Calculated properties

When a (11-20)-oriented surface of Nb3TiCN3 in R3m (6.2 Å film) is calculated with PBEsol, the surface formation energy is 2.8 J/m².

We ran r2SCAN on the (0001) surface of RhAl3 in P63/mmc (15.5 Å film) and found that its surface formation energy is 1.5 J/m².